Computed values

Compound & Space group & Method & Energy separation ΔE to the next valence band [eV] \\
\hline
Rb3GeS3 & C2/m & r²SCAN+rVV10 & 0.33 \\
CsInGeCl6 & P312 & r²SCAN+rVV10 & 1.32 \\
Sr2CaV2O8 (strontium calcium vanadium oxide) & R-3m & r2SCAN & 0.00 \\
CsK2Au3As2 (cesium potassium gold arsenide) & R-3m & r²SCAN+rVV10 & 0.00 \\
CsHg2InCl4 (cesium mercury indium chloride) & P1 & r²SCAN+rVV10 & 1.36 \\
As2S5 & C2/c & r²SCAN+rVV10 & 0.05 \\
Li2CaHfCl8 (lithium calcium hafnium chloride) & P-1 & r²SCAN+rVV10 & 0.05 \\
ZnGeP2 & P-4m2 & r2SCAN & 0.00 \\
SmCuW2O8 (samarium copper tungsten oxide) & P-1 & r2SCAN & 0.04 \\
KNa2IrCl6 (potassium sodium iridium chloride) & R3 & r²SCAN+rVV10 & 0.01 \\
hexagonal BiK3 & P63/mmc & r²SCAN+rVV10 & 0.00 \\
SrB2S3O13 & Pnma & r2SCAN & 0.00 \\
NaGaHfBr6 (sodium gallium hafnium bromide) & P-31c & r²SCAN+rVV10 & 0.58 \\
Na3Sm2TmSe6 (sodium samarium thulium selenide) & C2/m & r²SCAN+rVV10 & 0.00 \\
Ti3La4O8S4 & C2 & r2SCAN & 0.00 \\
Tm2O2CN2 & P-3m1 & r2SCAN & 0.00 \\